amorphous In-Zn mixed oxide with a molar In-to-Zn ratio of 1:2, In atom (bonded to 5 O; 3.56 Å from the defect) at an O vacancy holding two H (charge 0; as two H on metals; the missing O was bonded to 2 In and 2 Zn; nearest metals In at 2.1 Å, Zn at 2.2 Å, Zn at 2.4 Å, In at 2.8 Å and Zn at 3.0 Å) | LAK on r²SCAN geometries (remark: such values missed their lab check, which had only other elements; a learned potential made the glass; includes a lasting rearrangement of the glass; the sign means little, as η is near 1) | nuclear quadrupole interaction constant C_Q(¹¹⁵In) -227 MHz
a-InGaZnO (In:Ga:Zn = 1:3:6), In atom (bonded to 5 O; 2.55 Å from the defect) at interstitial H (charge -1; as a hydroxyl; nearest metals Zn at 2.4 Å, In at 2.6 Å, Ga at 2.6 Å, Ga at 2.6 Å and Zn at 2.7 Å) | HSE06 on r²SCAN geometries (remark: such values missed their lab check, which had only other elements; a learned potential made the glass; metals trap two of the electrons, and in HSE06 such forms are almost never as stable as charge +1) | nuclear quadrupole interaction constant C_Q(¹¹⁵In) 155 MHz
amorphous In-Zn mixed oxide with a molar In-to-Zn ratio of 5:1, In atom (bonded to 6 O at 2.13 to 2.30 Å), defect-free, melt-quenched sample 5 | LAK on r²SCAN geometries (remark: such values missed their lab check, which had only other elements; a learned potential made the glass) | nuclear quadrupole interaction constant C_Q(¹¹⁵In) 142 MHz
non-crystalline InGaZnO4 formed by cooling at 3 kelvin per picosecond, In atom (bonded to 5 O; 3.72 Å from the defect) at an O vacancy (charge 0; the missing O was bonded to 1 In, 1 Ga and 1 Zn; nearest metals Zn at 1.5 Å, In at 1.6 Å, Ga at 2.6 Å, Ga at 3.3 Å and In at 3.7 Å) | HSE06 on r²SCAN geometries (remark: such values missed their lab check, which had only other elements; a learned potential made the glass) | nuclear quadrupole interaction constant C_Q(¹¹⁵In) 102 MHz
amorphous In-Ga-Zn oxide (In:Ga:Zn = 10:1:1), In atom (bonded to 5 O; 3.96 Å from the defect) at an O vacancy holding one H (charge +1; as H on metal; the missing O was bonded to 2 In and 1 Ga; nearest metals Ga at 2.0 Å, In at 2.3 Å, In at 2.7 Å, Zn at 3.7 Å and Ga at 3.8 Å) | DFT-r2SCAN (remark: such values missed their lab check, which had only other elements; a learned potential made the glass; the sign means little, as η is near 1) | nuclear quadrupole interaction constant C_Q(¹¹⁵In) 197 MHz | EFG asymmetry parameter η 0.98
amorphous In-Ga oxide (In:Ga = 1:2), In atom (bonded to 6 O; 3.93 Å from the defect) at an O vacancy (charge 0; the missing O was bonded to 2 In and 1 Ga; nearest metals In at 1.6 Å, Ga at 1.8 Å, In at 2.7 Å, Ga at 3.0 Å and Ga at 3.3 Å) | DFT-r2SCAN (remark: such values missed their lab check, which had only other elements; a learned potential made the glass) | nuclear quadrupole interaction constant C_Q(¹¹⁵In) -179 MHz | EFG asymmetry parameter η 0.74
amorphous In-Ga-Zn oxide (In:Ga:Zn = 3:2:1), In atom (bonded to 6 O at 2.11 to 2.24 Å), defect-free, quenched sample 8 | r²SCAN with semicore states (remark: such values missed their lab check, which had only other elements; a learned potential made the glass) | nuclear quadrupole interaction constant C_Q(¹¹⁵In) -103 MHz
a-InGaZnO (In:Ga:Zn = 2:1:1), In atom (bonded to 5 O; 2.80 Å from the defect) at an O vacancy with one H 2.1 Å away (charge -1; as H on metal; the missing O was bonded to 2 In and 1 Ga; the metals nearest to the vacant site are Ga at 1.5 Å, In at 1.7 Å, In at 2.3 Å, Ga at 3.8 Å and In at 3.9 Å) | DFT-r2SCAN (remark: such values missed their lab check, which had only other elements; a learned potential made the glass; metals trap two of the electrons, and in HSE06 such forms are almost never as stable as charge +1) | nuclear quadrupole interaction constant C_Q(¹¹⁵In) -346 MHz | EFG asymmetry parameter η 0.38
amorphous In-Zn mixed oxide with a molar In-to-Zn ratio of 1:1, In atom (bonded to 5 O at 2.09 to 2.32 Å), defect-free, melt-quenched sample 5 | r²SCAN with semicore states (remark: such values missed their lab check, which had only other elements; a learned potential made the glass) | nuclear quadrupole interaction constant C_Q(¹¹⁵In) -222 MHz
a-InGaZnO (In:Ga:Zn = 2:1:2), In atom (bonded to 5 O; 2.93 Å from the defect) at an O vacancy holding two H (charge 0; as two H on metals; the missing O was bonded to 2 In and 1 Zn; nearest metals Zn at 2.0 Å, In at 2.1 Å, Zn at 2.9 Å, In at 3.1 Å and Zn at 3.4 Å) | DFT-r2SCAN (remark: such values missed their lab check, which had only other elements; a learned potential made the glass; includes a lasting rearrangement of the glass) | nuclear quadrupole interaction constant C_Q(¹¹⁵In) -66 MHz | EFG asymmetry parameter η 0.56
a-InGaZnO (In:Ga:Zn = 2:3:1), In atom (bonded to 5 O; to 6 O without the defect; 2.54 Å from the defect) at an O vacancy (charge +2; the missing O was bonded to 1 In, 2 Ga and 1 Zn; nearest metals Zn at 2.2 Å, Ga at 2.3 Å, Ga at 2.3 Å, In at 2.5 Å and Ga at 3.3 Å) | HSE06 on r²SCAN geometries (remark: such values missed their lab check, which had only other elements; a learned potential made the glass; includes a lasting rearrangement of the glass) | nuclear quadrupole interaction constant C_Q(¹¹⁵In) 274 MHz
a-InGaZnO (In:Ga:Zn = 1:4:1), In atom (bonded to 5 O; 2.44 Å from the defect) at an O vacancy holding one H (charge +1; as H on metal; the missing O was bonded to 1 In and 2 Ga; nearest metals Ga at 1.8 Å, Ga at 1.9 Å, In at 2.4 Å, Ga at 3.2 Å and Ga at 3.5 Å) | DFT-r2SCAN (remark: such values missed their lab check, which had only other elements; a learned potential made the glass) | nuclear quadrupole interaction constant C_Q(¹¹⁵In) 281 MHz | EFG asymmetry parameter η 0.44
amorphous In-Zn mixed oxide with a molar In-to-Zn ratio of 2:1, In atom (bonded to 6 O at 2.12 to 2.30 Å) (the higher in coupling of 2 such), defect-free, melt-quenched sample 8 | r²SCAN with semicore states (remark: such values missed their lab check, which had only other elements; a learned potential made the glass) | nuclear quadrupole interaction constant C_Q(¹¹⁵In) 206 MHz
amorphous In-Ga-Zn oxide (In:Ga:Zn = 5:1:6), In atom (neighbours O at 2.02, 2.05, 2.06, 2.22 and 2.30 Å; nearest metal Zn at 2.84 Å; 3.43 Å from the defect) at an O vacancy (charge +2; the missing O was bonded to 2 In and 2 Zn; nearest metals In at 2.2 Å, Zn at 2.5 Å, Zn at 2.5 Å, Zn at 2.9 Å and Zn at 3.2 Å) | LAK on r²SCAN geometries (remark: such values missed their lab check, which had only other elements; a learned potential made the glass; includes a lasting rearrangement of the glass) | nuclear quadrupole interaction constant C_Q(¹¹⁵In) 250 MHz | EFG asymmetry parameter η 0.39
amorphous In-Ga oxide (In:Ga = 3:1), In atom (bonded to 6 O at 2.15 to 2.21 Å), defect-free, quenched sample 8 | LAK on r²SCAN geometries (remark: such values missed their lab check, which had only other elements; a learned potential made the glass; the sign means little, as η is near 1) | nuclear quadrupole interaction constant C_Q(¹¹⁵In) -103 MHz
amorphous In-Ga mixed oxide with a molar In-to-Ga ratio of 2:1, In atom (bonded to 5 O at 2.05 to 2.49 Å), defect-free, melt-quenched sample 6 | LAK on r²SCAN geometries (remark: such values missed their lab check, which had only other elements; a learned potential made the glass) | nuclear quadrupole interaction constant C_Q(¹¹⁵In) 171 MHz
amorphous In2O3, In atom (bonded to 6 O; 2.60 Å from the defect) at interstitial H (charge -1; as a hydroxyl; nearest metals In at 2.5 Å, In at 2.6 Å, In at 2.8 Å, In at 2.9 Å and In at 3.3 Å) | LAK on r²SCAN geometries (remark: such values missed their lab check, which had only other elements; a learned potential made the glass; it may ionize in a larger cell; metals trap two of the electrons, and in HSE06 such forms are almost never as stable as charge +1) | nuclear quadrupole interaction constant C_Q(¹¹⁵In) -204 MHz
a-InGaZnO (In:Ga:Zn = 1:2:1), In atom (bonded to 5 O and 1 H; to 5 O without the defect; 1.87 Å from the defect) at an O vacancy holding one H (charge +1; as H on metal; the missing O was bonded to 1 In and 2 Zn; nearest metals Zn at 1.9 Å, In at 1.9 Å, Zn at 1.9 Å, Ga at 3.5 Å and Ga at 3.7 Å) | LAK on r²SCAN geometries (remark: such values missed their lab check, which had only other elements; a learned potential made the glass; includes a lasting rearrangement of the glass; the sign means little, as η is near 1) | nuclear quadrupole interaction constant C_Q(¹¹⁵In) 139 MHz
amorphous In-Zn mixed oxide with a molar In-to-Zn ratio of 1:3, In atom (bonded to 5 O; 3.27 Å from the defect) at an O vacancy (charge 0; the missing O was bonded to 1 In and 3 Zn; nearest metals In at 1.7 Å, Zn at 1.8 Å, Zn at 2.1 Å, Zn at 2.5 Å and In at 3.3 Å) | HSE06 on r²SCAN geometries (remark: such values missed their lab check, which had only other elements; a learned potential made the glass; it may ionize in a larger cell) | nuclear quadrupole interaction constant C_Q(¹¹⁵In) 311 MHz
amorphous In-Ga-Zn oxide (In:Ga:Zn = 2:1:3), In atom (bonded to 6 O; 2.66 Å from the defect) at interstitial H (charge +1; as a hydroxyl; nearest metals Zn at 2.4 Å, Zn at 2.4 Å, In at 2.5 Å, In at 2.6 Å and In at 2.7 Å) | DFT-r2SCAN (remark: such values missed their lab check, which had only other elements; a learned potential made the glass) | nuclear quadrupole interaction constant C_Q(¹¹⁵In) -149 MHz | EFG asymmetry parameter η 0.88
a-InGaZnO (In:Ga:Zn = 1:3:2), In atom (bonded to 5 O; to 6 O without the defect; 3.57 Å from the defect) at an O vacancy (charge +2; the missing O was bonded to 3 Ga; nearest metals Ga at 1.9 Å, Ga at 2.1 Å, Ga at 2.4 Å, Ga at 3.3 Å and Ga at 3.3 Å) | HSE06 on r²SCAN geometries (remark: such values missed their lab check, which had only other elements; a learned potential made the glass; includes a lasting rearrangement of the glass) | nuclear quadrupole interaction constant C_Q(¹¹⁵In) -302 MHz
amorphous In-Ga-Zn oxide (In:Ga:Zn = 4:1:1), In atom (bonded to 5 O; to 4 O without the defect; 1.95 Å from the defect) at an O vacancy (charge +2; the missing O was bonded to 2 In and 1 Zn; nearest metals Zn at 1.9 Å, In at 1.9 Å, In at 2.3 Å, In at 3.1 Å and In at 3.2 Å) | HSE06 on r²SCAN geometries (remark: such values missed their lab check, which had only other elements; a learned potential made the glass) | nuclear quadrupole interaction constant C_Q(¹¹⁵In) -159 MHz
amorphous In-Ga-Zn oxide (In:Ga:Zn = 1:1:4), In atom (bonded to 4 O; to 5 O without the defect; 3.25 Å from the defect) at an O vacancy holding one H (charge -1; as H on metal; the missing O was bonded to 1 Ga and 2 Zn; nearest metals Zn at 1.4 Å, Ga at 1.8 Å, Zn at 2.0 Å, Zn at 3.4 Å and In at 3.6 Å) | LAK on r²SCAN geometries (remark: such values missed their lab check, which had only other elements; a learned potential made the glass; it may ionize in a larger cell; metals trap two of the electrons, and in HSE06 such forms are almost never as stable as charge +1) | nuclear quadrupole interaction constant C_Q(¹¹⁵In) 210 MHz
amorphous In-Ga oxide (In:Ga = 1:1), In atom (bonded to 6 O; 3.88 Å from the defect) at an O vacancy (charge 0; the missing O was bonded to 3 In and 1 Ga; nearest metals In at 1.6 Å, In at 2.0 Å, Ga at 2.4 Å, In at 2.4 Å and In at 3.7 Å) | HSE06 on r²SCAN geometries (remark: such values missed their lab check, which had only other elements; a learned potential made the glass) | nuclear quadrupole interaction constant C_Q(¹¹⁵In) -82 MHz
a-InGaZnO (In:Ga:Zn = 3:1:1), In atom (bonded to 6 O; 3.88 Å from the defect) at an O vacancy (charge +2; the missing O was bonded to 4 In; nearest metals In at 2.2 Å, In at 2.6 Å, In at 2.7 Å, In at 3.1 Å and In at 3.6 Å) | DFT-r2SCAN (remark: such values missed their lab check, which had only other elements; a learned potential made the glass) | nuclear quadrupole interaction constant C_Q(¹¹⁵In) 168 MHz | EFG asymmetry parameter η 0.88